First-principles data

r2SCAN+D3(BJ) predicts that trigonal Y₃Sb₂S (P3̄m1) has a computed band gap of 0.00 eV.

r²SCAN gives the (110) surface plane of tetragonal TiTaIr₂ (P4/mmm) (film thickness 6.1 Å) a work function of 4.55 eV.

HSEsol predicts that a neutral Ti antisite on the Au site (Ti_Au) in tetragonal TiPtAu (I4mm) (27-atom host supercell) has a density of states within about 0.4 eV of the Fermi level of 0.478 states/eV per atom.

r2SCAN+SOC gives the (10-10) surface of YGa3Al2 (P-3m1) (11.7 Å film) a density of states within about 0.2 eV of the Fermi level of 0.365 states/eV per atom.